First-principles data

[RPBE//rev-vdW-DF2] MoOCl₄(ads) → MoOCl₃(ads) + Cl(ads) on Mo(110) at an O precoverage of 5.3 nm⁻², slab cell with a surface area of 1.12 nm² (remark: it may split as it lands; the layer rearranges into a higher form than its reference, and a lower one may exist; the top lies below the separated reactants or products): reverse reaction barrier with respect to separately adsorbed products = 0.76 eV
[rev-vdW-DF2] the reaction Si3H8* → SiH3SiH2* + SiH3* on Si-terminated C54-TiSi2(111) precovered with 10.3 Cl per nm², 1.36 nm² cell (remark: this method missed its lab check on clean surfaces' barriers; the surface itself rearranges; the layer rearranges into a higher form than its reference, and a lower one may exist; the layer rearranges into a lower form than its reference; the layer has a lower arrangement that the search missed; the saddle has no imaginary mode on a rigid slab; counts from the reactant's rearranged layer; the top may be too high, as its layer is in a higher form than the reactant's; may include a further rebuilding of the surface): reverse reaction barrier with respect to separately adsorbed products = 2.03 eV
[RPBE//rev-vdW-DF2] O₃* dissociation to O₂* + O* on O/Rh(111) with an initial coverage of 9.9 O atoms/nm², slab cell with a surface area of 1.01 nm² (remark: the layer rearranges into a higher form than its reference, and a lower one may exist; the saddle has no imaginary mode on a rigid slab; the search may have missed a lower arrangement of the layer): reverse reaction barrier with respect to separately adsorbed products = 1.25 eV
[RPBE//rev-vdW-DF2] reaction Ru(C6H6)(tmm)* → Ru(CH2C(CH)CH2)(C6H6)* + H* on Ru(0001) precovered with 12.6 O per nm², 1.59 nm² cell, tmm: trimethylenemethane (remark: the barrier may be too low, as DFT didn't follow the whole path; the top lies below the separated reactants or products): reverse reaction barrier with respect to separately adsorbed products = -0.17 eV
[RPBE//rev-vdW-DF2] the reaction HF* → F* + H* on Si-terminated tetragonal MoSi2(112) precovered with 14.5 F per nm², 1.24 nm² cell (remark: the surface itself rearranges; the layer has a lower arrangement that the search missed; the layer rearranges into a higher form than its reference, and a lower one may exist; may include a further rebuilding of the surface): reverse reaction barrier with respect to separately adsorbed products = 1.83 eV
[RPBE//rev-vdW-DF2] the reaction N2* → 2 N* on Ir(111) precovered with 7.8 NH per nm², 1.03 nm² cell (remark: the layer rearranges into a higher form than its reference, and a lower one may exist): reverse reaction barrier with respect to separately adsorbed products = 1.85 eV, transition-state energy referenced to the vapour-phase reactant = 4.00 eV, ΔE_a,app (covered − clean), with gas-phase reference states = 1.41 eV
[optB88-vdW//rev-vdW-DF2] reaction Co(cyclo[CCHCHCHCH])* → Co* + cyclo[CCHCHCHCH]* on Co/Si-terminated CoSi(100) precovered with 15.4 Si per nm², slab cell with a surface area of 1.17 nm² (remark: the same calculation in rev-vdW-DF2 missed its lab check on clean surfaces' barriers; the surface itself rearranges; the layer rearranges into a higher form than its reference, and a lower one may exist; the barrier may be too high, as the path starts above the reactants' lowest state; the saddle has no imaginary mode on a rigid slab): reverse reaction barrier with respect to separately adsorbed products = 2.38 eV